Computed values

## the reaction HCOOH* → HCO* + OH* on Mo(110) precovered with 5.3 Br per nm², 1.12 nm² cell
harmonic transition-state theory on RPBE//rev-vdW-DF2 results
remark: the layer rearranges into a higher form than its reference, and a lower one may exist
log10 of the reverse rate constant in s⁻¹ at 300 °C, per site at unit coverages: -0.6